Simulation summary

formula  symmetry  system  functional  remark  result
AlAgCs2F6  Fm-3m  -  G0W0@HSE06  -  least direct gap by G0W0 from HSE06 8.08 eV; excess of the least direct gap over the band gap by G0W0 from HSE06 0.03 eV
tetragonal Nb5Ge3  -  -  r2SCAN meta-GGA  -  net magnetic moment 0.0 μB per atom
Ga4Y2Sr6O15  P2/c  -  r2SCAN meta-GGA  -  net magnetic moment 0.0 μB per atom
Sr2NiCu  P63/mmc  -  r²SCAN+rVV10  -  density 4.20 g/cm³; energy above competing phases 24 meV/atom; cohesive energy 3.24 eV/atom; states at Fermi level 0.80 per eV per atom
Al5Zn2Ag4La2Ca  Immm  -  r2SCAN meta-GGA  -  net magnetic moment 0.0 μB per atom
AlZnON  Pmc2_1  (012) surface  r2SCAN meta-GGA  may be polar  surface energy 1.9 J/m²
CaFe2O4-type Y2SrO4  -  -  HSEsol  -  formation energy -3.5 eV per atom
Ca2NH  R-3m  -  r2SCAN meta-GGA  -  formation energy -0.9 eV per atom
beta-LiAsSe2  -  -  diffusion Monte Carlo on cohesion (with LDA's fixed nodes, against r²SCAN+rVV10)  -  correction by diffusion Monte Carlo to the cohesive energy -0.17 eV per atom
stannite CdAg2GeSe4  I-42m  (001) surface  r²SCAN+rVV10  may be polar  surface energy 1.0 J/m²
MnMgLa2O6  R-3  -  HSE06 hybrid DFT  -  largest atomic moment 2.57 μB; magnetisation 0.00 T; lead of parallel spins over the best other order -4 meV per magnetic atom
Rh2Sc7Se2  Imm2  -  r²SCAN+rVV10  -  net magnetic moment 0.0 μB per atom
InCd2AgSe4  I-42m  (101) surface  r²SCAN+rVV10  -  surface energy 0.5 J/m²
Mg2GaSbO6  R3  -  r2SCAN meta-GGA  -  bulk modulus 170 GPa
Hg3Ga2S6  R3  -  r²SCAN+rVV10, Reuss's bound at 300 K  -  Reuss bulk modulus at 300 K by r2SCAN 40.0 GPa
Cu2C3N6H6Br2  P21/m  -  r²SCAN+rVV10  -  volume 12 Å³ per atom